Simulation summary

Calculations on a lithium interstitial next to a titanium-for-hafnium substitution in m-HfO₂ (most stable configuration of each charge state) with DD-r2SCAN (remark: not checked against measurements) yield a relaxation volume (charge 0) of 0.1 Å³. Calculations on an yttrium-for-aluminum substitution next to a silicon-for-aluminum substitution in AlN (most stable configuration of each charge state) with DD-r2SCAN (remark: not checked against measurements) yield a relaxation volume (charge +1, Fermi level at the valence band top) of 9.0 Å³, a relaxation volume (charge +1, Fermi level at the conduction band bottom) of 16.1 Å³, a slope of the formation energy with tensile biaxial strain in the (001) plane (charge +1, Fermi level at the valence band top) of -144 meV/%, a slope of the formation energy with tensile strain under uniaxial stress along [100] (charge +1, Fermi level at the valence band top, minimum over orientations) of -75 meV/% and a slope of the formation energy with tensile strain under uniaxial stress along [100] (charge +1, Fermi level at the valence band top, maximum over orientations) of -39 meV/%.